First-principles data

Calculations on Ni<sub>Al</sub> in GaAl<sub>7</sub>N<sub>8</sub> (Cm) (an ordered alloy, on the 2a site with 4 N neighbours at a mean 1.90 Å, with the pure elements as reservoirs) with r2SCAN with HSE06 band edges (remark: not checked against measurements) yield a formation energy with the Fermi level at midgap of 4.91 eV and a favoured charge state with the Fermi energy at the middle of the band gap of -1 e. Calculations on the NH<sub>3</sub>⁺ + Cu + 2e⁻ fragmentation channel of gas-phase Cu(NH<sub>3</sub>) under electron ionization with PBE0-D3(BJ)//ωB97X-D3(BJ) (remark: not checked against measurements) yield a thermodynamic energy threshold E<sub>thr</sub> at 0 K of 10.53 eV. Calculations on a surface Ir atom (bonded to 9 Ir, and to F of the adsorbate; 1.3 Å below the adsorbate-free surface's top heavy atom) beside intact adsorbed BF3 on 0.25 ML O(fcc)/Ir(111)-(2×2) (coverage 0.98 per nm²) with r2SCAN on r2SCAN+rVV10 geometries (remark: a bond of the surface opens) yield a ground-state Bader charge of Ir of 0.19 e and a Bader charge of Ir with the core hole (hole charge included) of 0.01 e. With r²SCAN, we obtain for the chlorine-on-oxygen substitutional defect in Ga<sub>2</sub>O<sub>3</sub> (amorphous) (at an O site originally bonded to Ga at 1.79 Å, Ga at 1.86 Å, Ga at 1.98 Å, Fermi level at the conduction band minimum, against ½Cl2 and ½O2) (remark: a learned potential made the glass; not checked against measurements; one site in one model) a ΔE<sub>f</sub> (charge +1) of 3.38 eV. With ωB97X-D3(BJ), we obtain for gaseous SiH2 (name: silylene) a zero-point energy E<sub>ZP</sub> of 0.323 eV. Calculations on Mo(PF)F* → MoF* + PF* on Mo(110) with r2SCAN+rVV10//rev-vdW-DF2 (remark: the same calculation in rev-vdW-DF2 missed its lab check) yield a transition-state energy relative to the adsorbed reactant of 0.94 eV. With r²SCAN, we obtain for the vacancy-mediated Zr self-diffusion jump in ZrSi<sub>2</sub> (Cmcm) (3.69 Å jump with fractional vector -1, 0, 0) (remark: not checked against measurements) an energy barrier E<sub>b</sub> of 5.24 eV. With RPBE on rescaled r2SCAN geometries, we obtain for N<sub>i</sub> in Ni<sub>3</sub>Si (Pm-3m) (most stable site, N next to 6 Ni, N taken from N2 gas) (remark: not checked against measurements) a dissolution energy neglecting zero-point vibrations of 2.23 eV and a solution energy including r2SCAN zero-point energy of 2.29 eV.